| Compound | Space group | Case | Theory | Result |
|---|---|---|---|---|
| orthorhombic gallium aluminum arsenide (Ga5Al3As8) | #38 | - | HSE06 | ω_max(Γ) of the simulation cell 376.6 cm-1 |
| orthorhombic BiSbS2O2 | #63 | - | GGA-PBEsol | ω_max(Γ) of the simulation cell 510.9 cm-1 |
| monoclinic AlGa4N4P | #8 | - | GGA-PBEsol | ω_max(Γ) of the simulation cell 683.3 cm-1; ΔE_mix vs. Imm2 Al5N4P and Imm2 Ga5N4P -20.72 meV atom⁻¹ |
| tetragonal scandium manganese silver carbide (Sc2MnAgC) | #123 | +0.5% strain applied along the [001] axis | MACE-MPA-0 (machine-learned potential) | ω_max(Γ) of the simulation cell 583.4 cm-1; E(ε) − E(0) 0.137 meV atom⁻¹; stress along the uniaxial loading direction (positive for tension) 0.547 GPa |
| Au3NbSeS2Te | Cm | - | HSE06 | ω_max(Γ) of the simulation cell 392.3 cm-1; ΔE_mix vs. R3m Au3NbSe3Te and R3m Au3NbS3Te -1.224 meV atom⁻¹ |
| Mg7ZnGe4 | P-43m | - | r²SCAN | ω_max(Γ) of the simulation cell 336.0 cm-1 |
| Rh4Au | I4/m | - | PET-MAD-S 1.6 (machine-learned potential) | ω_max(Γ) of the simulation cell 207.8 cm-1 |
| AlSbO4 | Cmmm | - | GGA-PBEsol | ω_max(Γ) of the simulation cell 782.4 cm-1 |